intermetallic CeOs2 (111) (space group Fd-3m, no. 227) by PBE => E_surf 1.94 J m⁻²
Ni3GaBi2 (space group R-3m), (0001) surface, no spin by r2SCAN => E_surf 0.69 J m⁻²
Rh2ThB2C (112) (space group I4/mmm, no. 139) by r2SCAN => E_surf 1.89 J m⁻²
Na2CoIrS4 (space group C2/m), (311) surface, no spin by r²SCAN+rVV10 => E_surf 0.86 J m⁻²